First-principles data

DFT-r2SCAN gives NiPt [Pmc2₁, orthorhombic] a lattice parameter a of 3.775 Å, a b lattice parameter of 7.944 Å and a lattice constant c of 5.284 Å.
DFT-r2SCAN gives an InAlBSb₃(010) slab [Imm2, orthorhombic] (6.2 Å film) a density of states N(E) averaged over approximately EF ± 0.2 eV of 0.196 states/eV per atom.